| Formula | System | Functional | Remark | Isotropic hyperfine coupling A_iso of the ⁷³Ge nucleus [MHz] | Uniaxial part (A∥ − A_iso)/2 of the Ge-73 hyperfine tensor [MHz] |
|---|---|---|---|---|---|
| germanium | defect pair of a vacancy and substitutional antimony (V_Ge–Sb_Ge), at the measured lattice, charge -2, spin 1/2, about Cs symmetry, nucleus: Ge with 4 Ge at 2.45 to 2.49 Å, 4.3 Å from the atom with the most spin, mean of 2 alike | DFT-HSE06 | probably depends on the cell's size; the isotropic part lacks core polarization | -7.91 | -2.12 |